Computed values

## B2 AuCd [Pm-3m]
DFT (PBE) results
density of states within about 0.2 eV of the Fermi level: 0.252 states/eV per atom
mean Fermi velocity: 15.08 10⁵ m/s
elastic constant C11: 91.74 GPa
elastic constant C12: 92.27 GPa
elastic constant C44: 39.11 GPa
lab value: C11 90.3 GPa (bcc, single crystal, ordered), C12 82.9 GPa (bcc, ordered, single crystal), C44 43.9 GPa (bcc, ordered, single crystal)